DFT results

| Crystal | Space group | Case | Functional | Remark | Result |
|---|---|---|---|---|---|
| the gas-phase oxidative addition RhCl(CO) + N2H4 → Rh(NH2)2Cl(CO) | - | - | ωB97M-V//ωB97X-D3(BJ) | this method missed its lab check on transition metals' reaction enthalpies | enthalpy of reaction at 298 K -149.5 kJ/mol; Gibbs free energy of reaction at 100 °C and 1 bar -86.2 kJ/mol; Gibbs free energy of reaction at 200 °C and 1 bar -69.7 kJ/mol; Gibbs free energy of reaction at 300 °C and 1 bar -53.4 kJ/mol; Gibbs free energy of reaction at 400 °C and 1 bar -37.5 kJ/mol |
| Al(acac)(CH₃)₂ fragment (acac = acetylacetonate) on the Al/Co-terminated CoAl(110) surface | - | acac: acetylacetonate | rev-vdW-DF2 | - | maximum Al-C bond length within the adsorbate 2.49 Å; C–H bond length in the adsorbate 1.23 Å; longest C-C bond length in the adsorbate 1.52 Å; maximum Al-O bond length within the adsorbate 1.88 Å; maximum C-O bond length within the adsorbate 1.46 Å |
| bare Rh(111) | - | surface Rh atom (bonded to 9 Rh, and to Al of the adsorbate; level with the adsorbate-free surface's top heavy atom) beside intact adsorbed AlCl3, coverage 1.01 per nm² | r2SCAN ΔSCF on r2SCAN+rVV10 geometries | its lab check passed, but had no case like this; at best metastable, as a reacted form is lower | binding energy of the Rh 3d5/2 photoemission line (zero at the Fermi level, calibrated using one measured line) 306.84 eV; Rh 3d5/2 binding energy shift relative to the substrate peak -0.38 eV; Rh 3d5/2 XPS shift due to initial-state effects, measured from the substrate's own peak -0.55 eV; final-state (screening) contribution to the Rh 3d5/2 binding energy shift from the substrate line 0.17 eV |
| amorphous Si3N4 with 4.3 NH2 and 4.3 NH per nm² | - | bis(ethylcyclopentadienyl)ruthenium adsorbed on a full inhibitor layer of butanal (bound by butanal → C4H8O*; 0.9 per nm²), 1.16 nm² cell | HSE06-D3(BJ)//r2SCAN+rVV10 | not checked against measurements; one patch of a glass that a learned potential made; the slab has a lower form | adsorption energy for molecular (undissociated) adsorption, negative if favourable -1.18 eV |
| clean Cu(100) | - | ordered monolayer of the alkyne C10H18 (R-C≡CH → RCC* + ½ H2, R = octyl), 3.94 molecules per nm², 1 per cell | optB88-vdW on rev-vdW-DF2 geometries | not checked against measurements; noisy by about 0.05 eV | work function Φ of the uncoated substrate 4.88 eV |
| bond scission in CH₂NH₂* to give CH₂* and NH₂* on the N-terminated ε-TaN(101̄1) slab | - | - | harmonic transition-state theory on rev-vdW-DF2 | this method missed its lab check on barriers | log10 k_fwd (s⁻¹) at 200 °C 3.6; log10 k_fwd (s⁻¹) at 300 °C 5.4; log10 k_fwd (s⁻¹) at 400 °C 6.6; 300 °C reverse rate constant per site at unit coverages, log10(k/s⁻¹) -7.5 |
| H interstitial in amorphous Ga-Zn-O (Ga:Zn = 1:1) | - | 162-atom sample no. 7 | DD-PBE0 | a learned potential made the glass; the activation energy is too high, to judge by measurements | migration energy for long-range transport measured from the global-minimum site, charge state +1 1.35 eV |
| gas-phase reaction B(NMe2)(OH)2 → B(OH)2 + NMe2 | - | - | a collision-limit estimate on ωB97M(2)//PBE0-D3(BJ) | not checked against measurements | log₁₀ of the upper-bound high-pressure-limit rate coefficient in s⁻¹ at 200 °C -34.9; log₁₀ of the upper-bound high-pressure-limit rate coefficient in s⁻¹ at 300 °C -25.4; log₁₀ of the upper-bound high-pressure-limit rate coefficient in s⁻¹ at 400 °C -18.8 |
| BHCl(ads) → BH(ads) + Cl(ads) on the Ru(0001) surface | - | - | optB88-vdW//rev-vdW-DF2 | not checked against measurements | reaction energy with each species adsorbed separately -0.54 eV |
| bare Mo(110) | - | F atom (bonded to Si) of intact adsorbed SiF4, coverage 0.89 per nm² | r2SCAN on r2SCAN+rVV10 geometries | at best metastable, as a reacted form is lower | ground-state Bader charge of F -0.83 e; net Bader charge of the core-ionized fluorine atom, core-hole charge included -0.04 e; Bader electrons gained by the adsorbate upon core-hole creation (overestimates the charge transfer) 0.57 |
| the reaction SiHF3* → SiHF2* + F* on Si-terminated hexagonal MoSi2(10-11) | - | - | r2SCAN+rVV10//rev-vdW-DF2 | not checked against measurements; the surface itself rearranges; a pose with a barely broken bond is lower | reaction energy with each species adsorbed separately -0.24 eV |
| clean W(110) | - | reaction C4H7O* → C3H7* + CO* at a full inhibitor layer of butanoic acid (bound by nPrCOOH → C4H7O* + O* + ½ H2; 4.0 per nm²), 1.48 nm² cell | optB88-vdW//r2SCAN+rVV10 | r2SCAN+rVV10 missed its lab check on layers' densities and losses | energy barrier 1.76 eV |
| single gas-phase pair of neutral Co and Nb atoms | - | lowest electronic state found, spin-unrestricted | scalar-relativistic ωB97M-V | unlike r2SCAN's | net unpaired electron count at an internuclear distance of 1.1 Å 2; net unpaired electron count at an internuclear distance of 1.2 Å 2 |
| silicon carbide | F4̄3m, no. 216 | PKA on the C sublattice, bonded to 4 Si, 184-atom cell at 0 K, kicked along [0.17 -1 0.01], 48° from pointing at a bonded neighbour, on a line that passes 0.7 Å from the C atom 4.3 Å ahead | r2SCAN molecular dynamics | not checked against measurements; from the kinematics of one head-on collision with a free atom | minimum hydrogen ion kinetic energy to reach the recoil threshold for any stable defect 68.9 eV; minimum helium ion kinetic energy to reach the recoil threshold for any stable defect 26.3 eV; minimum boron ion kinetic energy to reach the recoil threshold for any stable defect 19.8 eV; minimum fluorine ion kinetic energy to reach the recoil threshold for any stable defect 20.8 eV; minimum argon ion kinetic energy to reach the recoil threshold for any stable defect 27.7 eV; minimum arsenic ion kinetic energy to reach the recoil threshold for any stable defect 41.4 eV |
| niobium disilicide | P6₂22, no. 180 | nickel on the niobium site (NiNb) | RPBE | not checked against measurements | formation energy relative to the most stable Ni site in the extreme Nb-rich limit, where a native defect has zero formation energy 3.35 eV; formation energy relative to the most stable Ni site in the extreme Si-rich limit, where a native defect has zero formation energy 0.00 eV; E_f − E_f,min for Ni sites at mid-range chemical potentials 0.21 eV |
| (001)-(2×1) surface of Si, clean away from the reaction site | - | reaction AsH* → As* + H* (decomposition of an adsorbed fragment; the group's H moves to a surface Si atom that is two bonds from its site) bridging the two atoms of one dimer (Si and Si), 2.36 nm² cell | r2SCAN+rVV10 | this method missed its lab check on barriers; a spin crossing wasn't calculated; its electronic state is in doubt; the path was followed in a higher electronic state | reverse activation barrier Ea(rev) 1.03 eV |
| LiAl | Fd-3m | Li on Al's site paired with one Al vacancy | PBEsol + transition-state theory with r2SCAN vibrations | the same calculation in r2SCAN missed its lab check on diffusion in compounds; its lowest form is Li vacancy plus 2 × Li on Al's site | log10 Dd (Dd in cm²/s, diffusivity of the defect itself, T = 300 °C) -12.2 |
| a-SiBCN (8 at.% H, Si₂₈B₂₄N₅₄C₈H₁₀ supercell) | - | reaction Si-C + NH3 → Si-NH2 + H-C of one molecule with one Si-C bond, mean over 3 typical bonds | rev-vdW-DF2 on r2SCAN+rVV10 geometries | the same calculation in r2SCAN+rVV10 missed its lab check on reaction energies; the glass is a bond-switching model; this glass's gap and easiest reactions may be those of defects; many such bonds gave no path; at some sites the attacked bond doesn't fully break | energy change on reaction, starting from the free gas and the gas-free glass (negative when favoured) 3.13 eV |
| the gas-phase reaction BCl2(hfac) → BCl2 + hfac | - | hfac: hexafluoroacetylacetonato | ωB97M-V//PBE0-D3(BJ) | not checked against measurements | enthalpy of bond dissociation at 298 K 541.4 kJ/mol; ΔGr at 298 K and 1 bar 476 kJ/mol; ΔGr at 500 K and 1 bar 430 kJ/mol; ΔGr at 700 K and 1 bar 385 kJ/mol |
| amorphous InGaZnO4 of low density (5.53 g/cm³) | - | O atom (bonded to 1 In, 1 Ga and 2 Zn; 2.95 Å from the defect) at interstitial H (charge -1; as a hydroxyl; nearest metals Zn at 2.5 Å, Ga at 2.6 Å, In at 2.7 Å, Zn at 2.8 Å and Ga at 3.0 Å) | r²SCAN | such values missed their lab check; a learned potential made the glass; the structure isn't a minimum in HSE06; metals trap two of the electrons, and in HSE06 such forms are almost never as stable as charge +1; includes a lasting rearrangement of the glass | oxygen-17 quadrupolar coupling C_Q 2.21 MHz; quadrupolar asymmetry parameter ηQ 0.49 |
| unsupported (011) nanosheet comprising 8 cationic layers of orthorhombic Pca21-HfO₂ | - | polar axis c, with 4 H2O taken up on each face and 1 × (H⁺ taken off on the positive face and H⁺ added on the negative face) per 37 Å² cell | PBEsol on r2SCAN+rVV10 geometries | not checked against measurements; rough, as the bare film leaves this phase | ΔE per cell for H₂O uptake by the bare film (ΔE < 0 is favorable) -8.893 eV |
| gas-phase reaction AsH2(OMe) → AsH2 + OMe | - | - | PBE0-D3(BJ) | not checked against measurements | enthalpy of bond dissociation at 298 K 261.3 kJ/mol; reaction entropy ΔSr (298 K, 1 bar) 163 J/(mol K) |
| amorphous Al₂O₃ film surface with an areal OH density of 7.2/nm² | - | reaction C3H9Si* + H2 → C3H10Si + H* at a full inhibitor layer of (diethylamino)trimethylsilane (bound by SiMe3(NEt2) + H* → SiC3H9* + C4H11N; 2.7 per nm²), 1.11 nm² cell, gas at 10 Pa | transition-state theory on HSE06-D3(BJ)//r2SCAN+rVV10 | r2SCAN+rVV10 missed its lab check on layers' densities and losses; one patch of a glass that a learned potential made; the slab has a lower form; with estimated vibrations | log10 k_fwd (k_fwd in s⁻¹, adsorbed reactant) at 250 °C -11.0 |
| gas-phase dissociative electron attachment e⁻ + Se(SiMe3)F → Se(SiMe3)⁻ + F | - | - | r2SCAN-D4//ωB97X-D3(BJ) | not checked against measurements | thermochemical onset at 0 K 0.88 eV |
| the gas-phase dissociative ionization e⁻ + MnMe(CO) → MnMe⁺ + CO + 2 e⁻ | - | - | r2SCAN-D4//ωB97X-D3(BJ) | not checked against measurements; a structure keeps a stray imaginary mode | thermochemical onset at 0 K 7.73 eV |
| single gas-phase pair of neutral Sc and Re atoms | - | lowest electronic state found, classical scattering by the repulsive part of the potential, by centre-of-mass energy | scalar-relativistic MP2 | not checked against measurements; less sure, as one determinant describes the pair poorly; far from CCSD(T), as second order isn't enough | σm at 100 eV 3.94 Å²; σm at 300 eV 2.58 Å²; σm at 1000 eV 1.48 Å²; σm at 3000 eV 0.788 Å² |
| wurtzite AlN alloyed with Mg and Ta at 25% and 12.5% of the cation sites, respectively | - | stress-free, one quasi-random Al30Mg12Ta6N48 cell | GGA-PBEsol | not checked against measurements | a-axis lattice constant 3.226 Å; c 5.053 Å |
| LiPtGa2 | Fm-3m | (111) top surface, current in that plane and perpendicular to [10-1], single crystal with fully diffuse surfaces | r2SCAN + a Boltzmann size-effect model | not checked against measurements; its bulk resistivity comes from a calculation that missed its lab check | electrical resistivity at T = 295 K for a square cross-section interconnect line with 5 nm width 31.9 μΩ cm; electrical resistivity at T = 295 K for a square cross-section interconnect line with 10 nm width 21.0 μΩ cm; electrical resistivity at T = 295 K for a square cross-section interconnect line with 20 nm width 15.6 μΩ cm |
| SrPd₅ | P6/mmm, no. 191 | - | RPBE | not checked against measurements | ρ₀λ product along a (constant mean free path approximation) 13.4 ×10⁻¹⁶ Ω m²; ρ₀λ product along c (constant mean free path approximation) 7.54 ×10⁻¹⁶ Ω m²; (ρ₀λ)_avg, average over transport directions, constant mean free path 10.7 ×10⁻¹⁶ Ω m² |
| wurtzite GaN alloyed with Zn and Zr at 12.5% and 12.5% of the cation sites, respectively | - | stress-free, one quasi-random Ga36Zn6Zr6N48 cell | LDA | not checked against measurements | piezoelectrically stiffened longitudinal sound velocity along the c axis 7.06 km s⁻¹ |
| tetragonal (P42/nmc) HfO₂ with Ce on 6.25% of the cation sites, the dopants occupying adjacent cation planes in turn, normal to the b axis of the polar phase | - | stress-free, Hf30Ce2O64 cell | r²SCAN | - | shortest cell edge in the pseudocubic setting 5.082 Å; second-longest pseudocubic lattice parameter 5.083 Å; longest pseudocubic axis 5.221 Å |
| gaseous HfCl3(NCO)⁻ | - | doublet, anion of: trichloro(isocyanato)hafnium | ωB97X-D3(BJ) | - | ZPVE 0.432 eV; harmonic frequency of the softest vibrational mode 27 cm^-1; highest harmonic frequency ω_max 2321 cm^-1 |